Calculated properties

## W2Sn3Se10 (No. 12)
rev-vdW-DF2 results
volume: 24.3 Å³/atom

## Ta4Nb7 (No. 2), under 3 GPa pressure
r²SCAN results
volume: 17.8 Å³/atom